DFT results

Crystal	Symmetry	Theory	Plasma energy [eV]	Square root of the mean-square Fermi velocity [×10⁵ m/s]	ρ_0 × λ [×10⁻¹⁶ Ω m²]	Smallest intraband plasma frequency [eV]	Maximum plasma frequency [eV]	Best-axis ρλ [×10⁻¹⁶ Ω m²]
Au1 Pb1 Pr1	#194	r2SCAN meta-GGA	2.44	4.45	41.3	1.70	2.74	34.9
Fe1 Ga6 La1	#123	r2SCAN meta-GGA	4.08	6.26	19.2	3.51	4.34	17.0
C2 Hf2 Ti1	#12	r2SCAN meta-GGA	3.22	4.14	20.7	2.35	4.07	14.3
In2 Mg3 Sr1	#12	r2SCAN meta-GGA	3.82	6.37	22.9	2.80	4.48	16.7
Pd6AgAu3	P21/m	r2SCAN meta-GGA	3.61	3.22	14.5	3.13	4.18	10.4
Al1 Zn8	#139	r2SCAN meta-GGA	9.15	14.3	8.90	6.83	10.11	7.60
Ni1 Se3 Ta1	#40	r2SCAN+rVV10	2.06	2.74	33.5	1.09	2.88	18.5
Al9 Ca2 Sr1	#166	r2SCAN meta-GGA	4.20	5.61	16.8	4.18	4.22	16.8